Tm2AlGe3 [Pnma] | r2SCAN | avg. screening shift (Al 2p3/2) 0.10 eV
V-phase Sc2AlSi2, element: Al | r2SCAN | avg. screening shift (Al 2p3/2) 0.18 eV